Computed values

* WF6 adsorbed on hydroxylated monoclinic HfO2(-111), with 2.3 terminal OH, 2.3 bridging OH and 2.3 H2O per nm², coverage 0.76 per nm², intact: HSE06-D3//r2SCAN+rVV10 (remark: not checked against measurements; a bond of the surface opens) adsorption energy (negative if bound) -2.58 eV
* CH<sub>3</sub>CHCH<sub>2</sub> on the (111) surface of iridium: optB88-vdW//rev-vdW-DF2 (remark: the same calculation in rev-vdW-DF2 missed its lab check) adsorption energy (negative if bound) -1.34 eV, formation energy (against CH4(g) and H2(g)) 1.46 eV
* CH<sub>3</sub>I* on Si-terminated TaSi<sub>2</sub>(10-12): optB88-vdW//rev-vdW-DF2 (remark: the same calculation in rev-vdW-DF2 missed its lab check) adsorption energy (negative if bound) -0.60 eV, formation energy (against CH4(g), HI(g) and H2(g)) 0.03 eV
* BuOH adsorbed on amorphous SiO2 with 4.1 F per nm², associative (non-dissociative) adsorption at 0.69 nm⁻²: ωB97M-V//r2SCAN+rVV10 (remark: not checked against measurements; one small patch, and a learned potential made the glass; the surface is metastable, as it has a lower form) adsorption energy (negative if bound) -0.72 eV